First-principles data

At the r2SCAN meta-GGA level, orthorhombic PtCo4Ni3 (Pmm2) (+2% biaxial strain in the (010) plane, other dimensions held) shows a mean density of states in a window of roughly ±0.2 eV centred on EF of 1.000 states/eV per atom, an electron spin polarization in an energy window around EF of -72.00 % and a maximum local spin moment of 2.018 μ_B.

According to GW (G₀W₀@r2SCAN), tetragonal SrCu2O2 (I41/amd) has a calculated direct band gap of 2.704 eV. Measurements on it find a band gap of 3.3 eV (tetragonal, direct).